Computed values

With rev-vdW-DF2, we obtain for the band of the Mo-O stretch of O bonded to Mo (one mode per cell) at the reacting site after the step MoO2Cl2 → MoO2Cl* + Cl* on Ru(0001), with a quarter layer of O in hcp hollows (2×2) (1.0 nm² cell) (remark: the product may have lower forms) a mean length of the stretching bonds of 1.702 Å.

With transition-state theory on PBE0-D3(BJ) with Lindemann falloff, we obtain for the gas-phase reaction Al(CH3)Br2 → AlBr + CH3Br (remark: the same calculation in ωB97M-V missed its lab check on main-group rates) a log10 of the rate constant in s⁻¹ (300 °C, in 100 Pa of N2) of -22.9.

Calculations on Al2Pt [No. 225] (fluorite-type, strain applied normal to the (100) planes, in-plane lattice constrained) with r2SCAN yield a longitudinal modulus (at small strain) of 191 GPa.

With B2GP-PLYP-D3(BJ)//ωB97X-D3(BJ), we obtain for the gas-phase ion-pair formation e⁻ + NEtMe2 → NMe2⁺ (rearranged) + C2H5⁻ + e⁻ (parent molecule: ethyldimethylamine) (remark: not checked against measurements) a thermochemical threshold energy at 0 K of 9.25 eV.

Calculations on Co diffusion along the coincidence interface of Rh(111) with Ti-terminated TiN(111) (matched at 16:13 surface cells, rotated by 13.9°, TiN strained by -0.4% and -0.4%) with r2SCAN (remark: this method missed its lab check; an idealized interface) yield an energy of the substitutional Co above the most stable state of Co there of 0.00 eV and an energy of the pair of substitutional Co and a vacancy on Rh sites above the most stable state of Co there of 1.40 eV.

Calculations on the reaction cyclo[CCCCHCH]* → CCHCHCC* on Al-terminated D023-ZrAl3(110) with harmonic transition-state theory on RPBE//rev-vdW-DF2 yield a log10 of the forward rate constant in s⁻¹ (200 °C) of 4.1, a log10 of the forward rate constant in s⁻¹ (300 °C) of 5.7, a log10 of the forward rate constant in s⁻¹ (400 °C) of 6.8 and a log10 of the backward rate constant in s⁻¹ (300 °C) of 7.2.

Calculations on an In atom (with a share of the trapped electrons; neighbours O at 2.16, 2.22 and 2.25 Å; H at 2.29 Å; nearest metal Zn at 2.95 Å; 1.82 Å from the defect) at an O vacancy holding one H (charge -1; as H on metal; the missing O was bonded to 3 In and 1 Zn; nearest metals In at 1.8 Å, In at 2.2 Å, Zn at 2.2 Å, In at 2.3 Å and Zn at 3.7 Å) in amorphous In-Ga-Zn oxide (In:Ga:Zn = 2:1:2) with r²SCAN ΔSCF (remark: not checked against measurements; a learned potential made the glass; it may ionize in a larger cell; metals trap two of the electrons, and in HSE06 such forms are almost never as stable as charge +1; without the cell's charged background, about 0.2 eV higher per unit of positive charge) yield a core-level In 3d binding-energy shift (relative to its element's mean in the defect-free film) of -0.58 eV.

Calculations on an ordered monolayer of the phosphonic acid C2H7O3P (R-PO(OH)2 → RPO3H* + ½ H2, R = ethyl) on clean Ag(111) single-crystal surface (3.97 × 10¹⁴ molecules/cm², 2 per cell) with optB88-vdW on rev-vdW-DF2 geometries (remark: not checked against measurements) yield a reaction energy per molecule (from the uncoated surface and the gas, negative if favourable) of -1.44 eV.

With optB88-vdW//rev-vdW-DF2, we obtain for atomic N adsorbed on Al-terminated Al3Ti(110) precovered with 10.7 N per nm² (1.4 nm² cell) (remark: the same calculation in rev-vdW-DF2 missed its lab check on clean surfaces; the surface itself rearranges) a formation energy (against NH3(g) and H2(g)) of -1.63 eV and a change in adsorption energy from the clean surface (positive if weaker) of -0.94 eV.

Calculations on an S atom (in C2H5S; bonded to C, and to Hf of the surface) of reacted EtSH (split into C2H5S (on Hf) and H (on O)) on bare, unpassivated amorphous HfO2 (at a coverage of 0.84/nm²) with r²SCAN ΔSCF on r²SCAN+rVV10 geometries (remark: not checked against measurements; one small patch, and a learned potential made the glass; other products may be lower) yield a core-level S 2p3/2 binding-energy shift (relative to S bonded to H and C in gaseous EtSH) of -2.74 eV, an initial-state part of the S 2p3/2 shift (relative to S bonded to H and C in gaseous EtSH) of -0.67 eV and a final-state (screening) part of the S 2p3/2 shift (relative to S bonded to H and C in gaseous EtSH) of -2.07 eV.

Calculations on heavily doped InP (F-43m) with 1.56% substitution of P by Sn ([Sn] = 3.1×10²⁰ cm⁻³) (without spin-orbit coupling, r2SCAN+rVV10 cell size and shape kept as before doping, periodically spaced neutral dopants) with TASK on r²SCAN geometries (remark: not checked against measurements; its carriers are neither clearly free nor bound; the valence band edge is ill-defined) yield a computed mean energy of the majority-spin impurity band in the gap (above the valence band edge) of 0.12 eV, a computed bottom of the majority-spin impurity band in the gap (above the valence band edge) of -0.01 eV, a computed top of the majority-spin impurity band in the gap (above the valence band edge) of 0.23 eV, a filling of the majority-spin impurity band in the gap of 97 %, a share on Sn of the majority-spin impurity band in the gap of 21 % and a share on Sn's neighbors of the majority-spin impurity band in the gap of 16 %.

Calculations on hydroxyl-terminated monoclinic ZrO2(001) with 7.5 bridging OH/nm², loaded with 5.6 HF/nm² (A = 1.07 nm² per surface cell) with r²SCAN+rVV10 (remark: a lower structure may exist; a rebuilt layer, which a real surface needn't reach) yield a mean Bader charge (added F bonded to 1 Zr) of -0.77 e and a mean F-Zr bond length (added F bonded to 1 Zr) of 2.056 Å.

Calculations on an O atom (of a hydroxyl; neighbours In at 2.17 Å (which has 6 O), In at 2.19 Å (6 O), In at 2.34 Å (5 O); H at 0.992 Å; 0.99 Å from the defect) at interstitial H (charge -1; as a hydroxyl; nearest metals In at 2.5 Å, In at 2.6 Å, Ga at 2.6 Å, In at 2.6 Å and In at 2.8 Å) in amorphous In-Ga-Zn oxide (In:Ga:Zn = 3:2:1) with HSE06 on r²SCAN geometries (remark: such values missed their lab check; a learned potential made the glass; it may ionize in a larger cell; metals trap two of the electrons, and in HSE06 such forms are almost never as stable as charge +1) yield a quadrupole coupling C_Q of ¹⁷O of -4.36 MHz and a field-gradient asymmetry η of 0.52.

Calculations on GaN(10-10), with one OH on each top Ga and one H on each top N, after adsorbing 2.0 HF per nm² (0.99 nm² cell) with r²SCAN+rVV10 (remark: a rebuilt layer, which a real surface needn't reach) yield a mean Bader charge before the modification (lifted surface N bonded to 1 H of the added atoms) of -1.51 e and a mean Bader charge after the modification (lifted surface N bonded to 1 H of the added atoms) of -1.22 e.

Calculations on aqueous Ga-O scission with the HF/H3O⁺ pair as the etchant (GaCl2(H2O)-OGa(OH)2(H2O) cluster for Ga2O3) (extra explicit H2O: 3, etchant: 1 mol/L, preassociated, pathway: metal binds incoming ligand first) with PBE0-D3(BJ)/SMD//B3LYP-D4 (remark: this method missed its lab check; includes the metal's uptake of water; the metal may hold too few waters; forms with a further bridge, which can be much lower, were left out) yield a Gibbs energy of the reactant complex relative to the separated reactants (25 °C) of -37.8 kJ/mol, a Gibbs energy of the first transition state relative to the separated reactants (Ga-F forms, 25 °C) of -12.2 kJ/mol, a Gibbs energy of the intermediate relative to the separated reactants (with the bond whole and a new group other than water on the metal, 25 °C) of -31.4 kJ/mol and a Gibbs energy of the product complex relative to the separated reactants (25 °C) of -25.3 kJ/mol.

With r²SCAN with semicore states, we obtain for an O atom (bonded to 2 In and 2 Zn at 1.92 to 2.28 Å) in amorphous InGaZnO_x (In/Ga/Zn molar ratio 2/1/3) (pristine, quenched model 3) (remark: such values missed their lab check; a learned potential made the glass) a quadrupole coupling C_Q of ¹⁷O of 1.67 MHz.

Calculations on Ir(C2H4)2Cp adsorbed on Ir(111) precovered with 1.2 (Cp) per nm² (lateral cell area: 1.61 nm²) with r²SCAN+rVV10//rev-vdW-DF2 (remark: the same calculation in rev-vdW-DF2 missed its lab check on clean surfaces; it binds differently on the clean surface) yield a change in adsorption energy from the clean surface (positive if weaker) of 0.33 eV.

Calculations on an O atom (bonded to 1 Ga and 2 Zn; 3.74 Å from the defect) at an O vacancy holding two H (charge +2; as one H on metal and a hydroxyl; the missing O was bonded to 1 Ga and 2 Zn; nearest metals Ga at 1.9 Å, Zn at 2.0 Å, Zn at 2.5 Å, Ga at 3.3 Å and Zn at 3.4 Å) in amorphous InGaZnO_x (In/Ga/Zn molar ratio 1/1/2) with LAK on r²SCAN geometries (remark: such values missed their lab check; a learned potential made the glass) yield a quadrupole coupling C_Q of ¹⁷O of 2.74 MHz.

With r²SCAN+rVV10, we obtain for perovskite SrZrO3 with 1 Bi for Sr and 1 Li for Sr in 8 formula units (lowest arrangement found, stress-free, space group Pm) (remark: not checked against measurements; another form of the cell is lower in this method) an effective coordination number of Li of 3.8, a largest displacement of Li from its ideal site of 0.84 Å, a mean bond length of Bi of 2.444 Å, a shortest bond of Bi of 2.359 Å, an effective coordination number of Bi of 6.1 and a largest displacement of Bi from its ideal site of 0.38 Å.

Calculations on the reaction Ni(tmeda)Cl2* + Al* → Ni(tmeda)Cl* + AlCl* on Al-terminated Ni2Al3(10-11) (tmeda: tetramethylethylenediamine) with rev-vdW-DF2 (remark: the barrier may be too low, as DFT didn't follow the whole path) yield a Ni-Cl distance in the transition state (breaking bond) of 3.84 Å, a Cl-Al distance in the transition state (forming bond) of 3.00 Å, a magnitude of the transition state's imaginary frequency (rigid slab) of 61 cm-1, a net Bader charge on the adsorbate in the transition state of -2.80 e and a zero-point correction to the forward barrier of -0.02 eV.

Calculations on an O atom (neighbours Zn at 1.89 Å (which has 3 O), Zn at 1.98 Å (4 O), Zn at 2.13 Å (4 O), Zn at 2.15 Å (4 O); 1.61 Å from the defect) at an O vacancy (charge +2; the missing O was bonded to 4 Zn; nearest metals Zn at 1.9 Å, Zn at 1.9 Å, Zn at 2.1 Å, Zn at 2.3 Å and Zn at 3.4 Å) in a-InZnO (In:Zn = 1:5) with HSE06 on r²SCAN geometries (remark: such values missed their lab check; a learned potential made the glass; includes a lasting rearrangement of the glass) yield a quadrupole coupling C_Q of ¹⁷O of -2.77 MHz and a field-gradient asymmetry η of 0.20.

With r²SCAN+rVV10, we obtain for the band of the Si-H stretch of SiH3 bonded to Si (2 modes per cell) at the reacting site after the step Si2H6(g) → Si2H5* + H* (at two bonded surface atoms (bare Si and bare Ge)) on otherwise H-terminated Si(110) (A_cell = 1.3 nm²) (remark: the product may have lower forms) a harmonic wavenumber of the band's lowest mode of 2193 cm-1, a harmonic wavenumber of the band's highest mode of 2215 cm-1, a harmonic wavenumber (as seen by a field normal to the surface) of 2195 cm-1 and a harmonic wavenumber (as seen by a field parallel to the surface) of 2213 cm-1.

With LAK on r²SCAN geometries, we obtain for a Zn atom (bonded to 4 O; 3.11 Å from the defect) at interstitial H (charge +1; as a hydroxyl; nearest metals Zn at 2.3 Å, Ga at 2.4 Å, Zn at 2.5 Å, Ga at 2.6 Å and Zn at 3.1 Å) in amorphous InGaZnO_x (In/Ga/Zn molar ratio 1/1/4) (remark: such values missed their lab check; a learned potential made the glass; includes a lasting rearrangement of the glass; the sign means little, as η is near 1) a quadrupole coupling C_Q of ⁶⁷Zn of 6.5 MHz.

With r2SCAN, we obtain for interstitial Na in amorphous TiN (largest interstitial voids as initial sites, relaxed, arithmetic mean over sites) (remark: this method missed its lab check; a learned potential made the glass; the glass settled further at some sites; an estimate, as the glass settled further at some sites; single hops understate the barrier to diffusion) a solution energy at the easiest hop's saddle (against bulk Na) of 2.95 eV.